According to DFT-r2SCAN, chromium on the zinc site in B4 ZnO (1 in every 24 substituted) (remark: doubtful: the run may have ended in a false, metastable or unconverged electronic or spin state) has a mean distance between the dopant and its 4 nearest neighbours of 1.991 Å.